Calculated properties

At the r2SCAN+rVV10 on rev-vdW-DF2 geometries level, an ordered monolayer of the sulfonic acid C18H38O3S (R-SO3H → RSO3* + H*, R = octadecyl, H* on a surface anion) on clean monoclinic ZrO2(001) (3.73 molecules per nm², 1 per cell) (remark: not checked against measurements; the surface may rebuild to a lower form) shows a reaction energy per molecule (from the uncoated surface and the gas, negative if favourable) of -4.52 eV.